Calculated properties

compound & space group & case & method & remark & result \\
\hline
NaLaSi2O6 & P4/mmm, tetragonal & - & GGA-PBEsol & doubtful & reciprocal of the direction-averaged inverse hole effective mass 1.286 m₀ \\
Mg2CdZnS4 & P3m1 & - & r²SCAN & - & electron effective mass m* 0.24 m₀ \\
Ba3PSb & Pmmn, orthorhombic & - & HSE06 & - & V/N 40 Å3/atom \\
rammelsbergite (nickel diarsenide) & Pnnm, orthorhombic & +1.5% biaxial strain in the (001) plane & r²SCAN+rVV10 & - & density of states within about 0.2 eV of the Fermi energy 0.384 states/eV per atom; strain energy per atom 4.257 meV per atom; mean in-plane stress σ_∥ (positive = tensile) 2.926 GPa \\